[DFT-r2SCAN] tetragonal AuRhZn2 [I4/mmm]: electrons per atom (filled shells, Rh 4d) = 8.8, band centre from the Fermi level (filled shells, Rh 4d) = -2.14 eV, electrons per atom (filled shells, Au 5d) = 9.7, band centre from the Fermi level (filled shells, Au 5d) = -5.40 eV, electrons per atom (filled shells, Zn 3d) = 10, band centre from the Fermi level (filled shells, Zn 3d) = -7.55 eV
[DFT-r2SCAN] Hf2InP [R-3m]: electrons per atom (filled shells, P 3p) = 3.6, band centre from the Fermi level (filled shells, P 3p) = -4.75 eV
[DFT-r2SCAN] NbCoCuGa [F-43m]: electrons per atom (filled shells, Ga 4s) = 1.1, band centre from the valence band top (filled shells, Ga 4s) = -7.85 eV, electrons per atom (filled shells, Ga 4p) = 2.7, band centre from the valence band top (filled shells, Ga 4p) = -3.72 eV
[r²SCAN+rVV10] orthorhombic Ba2InS5Sc [Cmc2_1]: electrons per atom (filled shells, Ba 5p) = 6.0, band centre from the valence band top (filled shells, Ba 5p) = -11.66 eV, electrons per atom (filled shells, Sc 3d) = 1.6, electrons per atom (filled shells, In 5s) = 0.9, band centre from the valence band top (filled shells, In 5s) = -6.26 eV, electrons per atom (filled shells, In 5p) = 1.6
[DFT-r2SCAN] tetragonal ordered Ir2ZnSn0.5Ge0.5 [P4/mmm]: electrons per atom (filled shells, Sn 5p) = 2.9, band centre from the Fermi level (filled shells, Sn 5p) = -5.09 eV, electrons per atom (filled shells, Ge 4s) = 1.4, band centre from the Fermi level (filled shells, Ge 4s) = -10.46 eV, electrons per atom (filled shells, Ge 4p) = 2.9, band centre from the Fermi level (filled shells, Ge 4p) = -5.47 eV
[DFT-r2SCAN] monoclinic EuO8Os2Tl [C2/c]: electrons per atom (filled shells, Tl 6s) = 1.8, band centre from the Fermi level (filled shells, Tl 6s) = -3.82 eV, electrons per atom (filled shells, Tl 6p) = 0.5, band centre from the Fermi level (filled shells, Tl 6p) = -3.96 eV, electrons per atom (filled shells, Eu 5d) = 1.0, band centre from the Fermi level (filled shells, Eu 5d) = -5.12 eV
[DFT-r2SCAN] Au6GaGe [P-1]: electrons per atom (filled shells, Au 5d) = 9.7, band centre from the Fermi level (filled shells, Au 5d) = -4.54 eV, electrons per atom (filled shells, Ga 4s) = 1.4, band centre from the Fermi level (filled shells, Ga 4s) = -6.42 eV, electrons per atom (filled shells, Ga 4p) = 2.3, band centre from the Fermi level (filled shells, Ga 4p) = -4.37 eV
[r²SCAN+rVV10] triclinic C15H13N3O2S [P-1]: electrons per atom (filled shells, C 2p) = 2.8, band centre from the valence band top (filled shells, C 2p) = -5.07 eV, electrons per atom (filled shells, H 1s) = 0.7, band centre from the valence band top (filled shells, H 1s) = -6.01 eV, electrons per atom (filled shells, O 2p) = 4.8, band centre from the valence band top (filled shells, O 2p) = -4.11 eV